{"formula": "AgScCr2O8·2H2O", "sg": "No. 2", "xc": "r2SCAN shifted to the HSE06 gap", "refractive index at long wavelengths": 2.10, "electronic permittivity": 4.41, "refractive index at 589 nm": 2.22, "birefringence at long wavelengths": 0.072, "birefringence at 589 nm": 0.126, "Abbe number": 9.5}
{"formula": "Ti11SrO20", "sg": "No. 2", "xc": "HSE", "calculated band gap [eV]": 1.20}
{"formula": "TeS7Cl2", "sg": "No. 62", "xc": "r2SCAN+SOC", "valence spin splitting [meV]": 0.00, "valence spin splitting coefficient α [eV Å]": 0.00, "conduction spin splitting [meV]": 0.00, "conduction spin splitting coefficient α [eV Å]": 0.00}
{"formula": "La2LiCsO4", "sg": "No. 63", "xc": "r²SCAN", "mean Bader charge (Cs) [e]": 0.79, "mean Bader charge (Li) [e]": 0.88, "mean Bader charge (La) [e]": 2.05, "mean Bader charge (O) [e]": -1.44}
{"formula": "SnV4GeN2", "sg": "No. 187", "xc": "r²SCAN", "electrons per atom (filled shells, Ge 4s)": 1.5, "band centre from the Fermi level (filled shells, Ge 4s) [eV]": -9.04, "electrons per atom (filled shells, Ge 4p)": 2.9, "band centre from the Fermi level (filled shells, Ge 4p) [eV]": -3.59, "electrons per atom (filled shells, N 2p)": 4.2, "band centre from the Fermi level (filled shells, N 2p) [eV]": -6.10}
{"formula": "TiHfCSb", "sg": "No. 186", "xc": "r²SCAN", "width of hyperbolic range [eV]": 0.00, "mean interband ε2 from 800 to 2500 nm": 31}
{"formula": "IrV2Si2", "sg": "No. 127", "xc": "r²SCAN", "absorption of a small sphere in water (400 to 700 nm) [μm²/μm³]": 11, "absorption of a small sphere in water (700 to 1350 nm) [μm²/μm³]": 3.2}
{"formula": "CaPt8P2", "sg": "C2/m", "xc": "r²SCAN", "states at Fermi level with spin-orbit coupling [per eV per atom]": 0.44, "cohesive energy with spin-orbit coupling [eV/atom]": 5.14}
{"formula": "Ga2Ni6Y3", "sg": "No. 229", "xc": "r²SCAN", "field gradient Vzz (Ga) [×10²¹ V/m²]": 4.73, "field gradient's asymmetry (Ga)": 0.00, "quadrupole coupling size (Ga) [MHz]": 19.6, "highest NQR line (Ga) [MHz]": 9.78}
{"formula": "GaCu12Ge3", "sg": "No. 123", "xc": "r²SCAN", "energy of formation [eV per atom]": 0.00}
{"formula": "SrRaSiS4", "sg": "No. 11", "xc": "r2SCAN+rVV10", "calculated least direct gap [eV]": 3.64, "calculated band gap with spin-orbit coupling [eV]": 3.62}
{"formula": "FeCrTa2", "sg": "No. 225", "xc": "r²SCAN", "elastic constant (C11) [GPa]": 447, "elastic constant (C12) [GPa]": 125, "elastic constant (C44) [GPa]": 86.4}
{"formula": "SrPd(IO3)4", "sg": "P1", "xc": "r²SCAN", "mean Bader charge (Sr) [e]": 1.72, "mean Bader charge (Pd) [e]": 1.00, "mean Bader charge (I) [e]": 2.68, "mean Bader charge (O) [e]": -1.12}
{"formula": "MnAlO5P", "sg": "No. 14", "xc": "HSE", "sizes of the largest moments within atomic spheres (Mn) [μB]": 4.24}
{"formula": "RuCuBi2O6", "sg": "No. 14", "xc": "r2SCAN shifted to the HSE06 gap", "refractive index at 589 nm (perpendicular to the ab plane)": 0.36, "refractive index at 589 nm (along b)": 3.19, "refractive index at 589 nm (along a)": 3.35}
{"formula": "α1-Cr2P2O7", "sg": "C2/c", "xc": "r2SCAN+U", "electron density of states mass [m_e]": 14, "effective density of conduction states at 300 K [per cm³]": 1.4e+21, "distance to the next conduction band of its spin [eV]": 0.00, "hole density of states mass [m_e]": 16, "effective density of valence states at 300 K [per cm³]": 1.5e+21, "distance to the next valence band of its spin [eV]": 0.00}